Computed values

[DFT (PBEsol)] Rb3PdF5 [P4/mbm], Cl substituting for F (next to 4 Rb), 1 in 20: substitution energy = 1.53 eV
[SCAN+rVV10] GaAl2AsSb2 [I-4m2], substitutional silicon impurity at the gallium site, 1 in every 5 substituted (remark: doubtful: it includes the strain energy of another functional's geometry): substitution energy = 1.59 eV
[PET-OMAD-S (machine-learned potential)] In3Al2BAs6 [Cm]: transverse speed of sound in a polycrystal = 2.505 km/s, elastic Debye temperature = 289.7 K
[WC] β-Al2TiO5 [Cmcm], Cr substituting for Al, 25% Cr (remark: doubtful): calculated widest gap near the Fermi level = 1.195 eV
[DFT-LDA] Ca6Sb5P [P31m]: energy of formation = -0.98 eV per atom
[vdW-DF2] titanium zirconium tantalum selenide TiZr2TaSe8 [P2/m]: volume = 26.8 Å³ per atom
[DFT (PBEsol)] Zn6Se5Te [P31m]: elastic Debye temperature = 260.3 K
[DFT (PBEsol)] potassium scandium bismuth selenide K2Sc2Bi2Se [I4/mmm], neutral vacancy on the selenium sublattice, 35-atom supercell, elemental reference states: defect formation energy = 3.31 eV
[HSE06+D3] TlCl2Br [Cm], sheet, 2 layers: calculated band gap = 2.99 eV
[HSE06 hybrid DFT] Pd2Zn5 [P4/mbm], (100) surface, 4.4 Å film: density of states within about 0.2 eV of the Fermi level = 0.308 states/eV per atom
[r2SCAN meta-GGA] WPd8 intermetallic [I4/mmm], (110) surface, 11.6 Å thin film: surface energy = 1.58 J/m²
[DFT-LDA] perovskite zinc metagermanate [Pnma], substitutional silicon impurity at the germanium site, 1 in every 8 substituted (remark: doubtful: it includes the strain energy of another functional's geometry): substitution energy = -2.72 eV
[MACE-MPA-0 (machine-learned potential)] cadmium mercury telluride Cd5HgTe6 [C2]: bulk modulus = 34 GPa
[DFT (PBEsol)] La2Pd4As3Te [C222], substitutional tin impurity at the arsenic site (5-fold site), 1 in every 9 substituted: lattice constant a = 6.455 Å, lattice constant b = 6.397 Å, lattice constant c = 9.870 Å, mean distance from the doped site to its 5 nearest neighbours = 2.698 Å, change in volume per atom = 1.372 %
[TASK] cesium palladium chloride CsPdCl3 [Ibam], substitutional gold impurity at the palladium site, 1 in every 8 substituted: net spin moment of the cell = 1.012 μB, largest spin moment on one atom = 0.452 μB
[HSE06 hybrid DFT] Sc8P3Te3S [R-3m], neutral Te-on-Sc antisite (5-fold site), 30-atom cell: density of states within about 0.4 eV of the Fermi level = 0.345 states/eV per atom